When orthorhombic IrV (-1% [100] uniaxial strain) is calculated with SG4 (remark: doubtful: the average over energy may be far from the value at the Fermi level itself, and can even change the other way), the D(E) averaged from about 0.2 eV below to about 0.2 eV above EF is 0.675 states/eV per atom.

We ran AM05 on GaGeRhRu in F4̄3m, #216 and found that its volume is 13.5 Å³/atom.

When AlCuNbW in Pmm2, #25 (keeping the NbWIrCu lattice) is calculated with r²SCAN, the average nearest-neighbor distance ⟨dNN⟩ is 2.675 Å and the mean distance between the aluminum site and the 12 closest atoms is 2.753 Å.

We ran r²SCAN on In3AlSb2As2 in C2 (at 1 GPa) and found that its lowest optical phonon frequency at Γ (imaginary shown as negative) is 50.18 cm^-1.

We ran HSE06 on W2O2I7Br in P1 and found that its theoretical band gap is 0.29 eV.

We ran r²SCAN on Br₃ClCsGeRb in I4mm, #107 and found that its electron band mass is 0.20 m0.

When CGaTi₃ in Pm3̄m, #221 is calculated with PBEsol (remark: without LO-TO splitting), the highest optical phonon frequency at Γ is 722 cm^-1.

When CaPbSe₂ in R3̄m, #166 is calculated with PET-MAD-S 1.6 (machine-learned potential), the formation energy from the elements is -1.49 eV per atom.

When As3BN4 in P-43m (on the lattice of In3BN4) is calculated with SOGGA (remark: without LO-TO splitting), the highest optical phonon frequency at Γ is 708 cm^-1.

We ran r²SCAN+D3(BJ)-ATM on Sc2C in I41/amd and found that its D(E) averaged from about 0.2 eV below to about 0.2 eV above EF is 0.462 states/eV per atom.

When Sn₂Te₆Ti in C2/m, #12 is calculated with r²SCAN+rVV10, the formation energy from the elements is -0.35 eV per atom.

When MgZnO2 in P4/mmm (-0.5% uniaxial strain along [110]) is calculated with r²SCAN, the lattice parameter a is 2.996 Å, the length of lattice vector c is 4.241 Å, the density is 5.310 g/cm3, the average nearest-neighbor distance ⟨dNN⟩ is 2.111 Å, the distance from oxygen to the closest atom in its first coordination shell is 2.111 Å and the longest center-to-vertex distance in the O coordination polyhedron is 2.125 Å.

When CN₆O in Pnma, #62 (under 4 GPa) is calculated with SCAN+rVV10, the theoretical lowest direct bandgap is 3.791 eV.

When Cu2GeSeTe2 in Cm is calculated with r²SCAN, the D(E) averaged from about 0.4 eV below to about 0.4 eV above EF is 0.266 states/eV per atom.

When MgO₃Sn in P2₁/m, #11 (keeping the MgGeO₃ lattice) is calculated with HSE06+D3, the average nearest-neighbor distance ⟨dNN⟩ is 1.923 Å and the mean distance between the tin site and the 4 closest atoms is 1.926 Å.

We ran r²SCAN on Au₂Ta in I4/mmm, #139 and found that its volume is 17.3 Å³/atom.